Computed values

Within r2SCAN+D4, MgCd4Se4S in P1 (remark: doubtful: it includes the strain energy of another functional's geometry) is found to have a mixing energy relative to MgCd4S5 and MgCd4Se5 in the I-4 structure of 0.65 meV/atom.